DFT results

Q: What does PBEsol give for Rb$_4$HfSe$_4$ (No. 121) (under biaxial strain of +2.25% in the (001) plane, other dimensions fixed)?
A: The total energy per atom referenced to zero strain is 2.803 meV atom⁻¹ and the average in-plane stress (σ$_{xx}$ + σ$_{yy}$)/2 (tensile > 0) is 0.548 GPa.